Formula, Symmetry, Method, Formation energy [eV/atom]
Sb2O9S2, C2, r2SCAN+rVV10, -1.36
CuPd2, I4/mmm, r2SCAN, -0.08